Simulation summary

## YCu3P2 [C2/m], (001) surface, 19.0 Å film
HSEsol results
remark: doubtful: it includes the strain energy of another functional's geometry
E_surf: 1.09 J/m^2

## Pb8Se3Te5 [P2/m]
HSE06 results
calculated maximum gap around the Fermi energy: 0.815 eV
calculated electronic gap between occupied and empty levels: 0.815 eV

## MnFePtNi3 [P4mm]
PBEsol results
speed of sound (shear waves, polycrystal): 2.603 km s⁻¹
θD from elastic constants: 380.9 K

## Y3Au2Ga [P4/mmm]
LDA results
N(E) within ~0.4 eV of EF: 0.694 states/eV per atom

## LiHg2InS4 [Pmn2_1]
HSE06 results
volume: 24.4 Å³/atom

## Hf4ZrC2N3 [I4mm], neutral N vacancy (V_N) (site 3 of 3), calculated in a cell of 50 atoms
SG4 results
N(E) within ~0.4 eV of EF: 0.253 states/eV per atom

## Rb2PdSSe [Imm2], (100) slab, 7.4 Å thick film
r2SCAN results
EA: 2.18 eV

## ZrTiN2 [P3m1], C substituting for N (site 2 of 6), 16.7% C
r2SCAN results
N(E) within ~0.4 eV of EF: 0.339 states/eV per atom